First-principles data

We ran r2SCAN+D3(BJ) on Sn3Ge2S5Se5 (Cm, #8) and found that its CBM effective mass is 0.49 m_0.
We ran TASK on Al2Ga3NP4 (C2, #5) and found that its CBM effective mass is 0.33 m_0.